Computed values

zircon-type HfSiO4, interstitial H atom paired with Y at the Hf position, charge +1, spin 1/2, about C1 symmetry, nucleus: Y with 8 O at 2.14 to 2.63 Å and 1 H at 2.62 Å, part of the defect, 2.63 Å from the atom with the most spin; r2SCAN on HSE06 geometries; ∫(ρ↑ − ρ↓) dV over the atom's Voronoi cell 0.001 electrons
the aqueous oxidation of the Si-Si bond of SiF2-Si on an edge of a ten-atom cage cut from silicon and capped with H, as on a (100) face (a cluster model of silicon) by H2SO5, 3 further explicit waters, etchant at 1 mol/L, its parts already together, multistep oxidation; ωB97M-V/C-PCM//B3LYP-D4 (remark: this method missed its lab check); G(reactant complex) − G(separated reactants) at 25 °C 32.9 kJ/mol; ΔG‡(TS1) vs. separated reactants (Si–O formation + H transfer, 25 °C) 87.4 kJ/mol; Gibbs free energy of the intermediate (adduct) relative to the separated reactants at 25 °C 83.7 kJ/mol; G_rel of TS2 (Si–O formation + Si–Si scission + O–O scission + H transfer, 25 °C, zero at isolated reactants) 111.4 kJ/mol; free energy of the product complex with respect to the isolated reactants at 25 °C -502.9 kJ/mol
F_O in amorphous In-Ga-Zn-O (In:Ga:Zn = 4:1:1), site: O, original coordination: 4 In (2.05, 2.18, 2.26, 2.46 Å); HSE06 (remark: a learned potential made the glass; not checked against measurements; one site in one model); Fermi level, counted upwards from the conduction band minimum, at which the ion takes two electrons and parts into a neutral O vacancy and a distant ion (charge +1) 1.03 eV
HfZrO4 [#7], Hf vacancy paired with W at the Hf position, polar orthorhombic phase, Hf and Zr in alternate (001) planes, charge -1, spin 1/2, about C1 symmetry, nucleus: W with 7 O at 1.74 to 2.30 Å, part of the defect, 3.67 Å from the atom with the most spin; HSE06 (remark: this charge is never the stable one); ∫(ρ↑ − ρ↓) dV over the atom's Voronoi cell -0.001 electrons; d-projected spin magnetization within the atom's PAW sphere -0.001 electrons